Calculated properties

Hf₂LiGa [Fm3̄m, cubic] by DFT-LDA -> ΔE_f -0.2 eV atom⁻¹